DFT results

CaLiN (Pnma) was studied in r²SCAN, where its crystal density equals 2.39 g/cm^3, its decomposition energy ΔEd (compound minus competing phases) equals -38 meV atom⁻¹ and its cohesive energy per atom equals 3.59 eV atom⁻¹.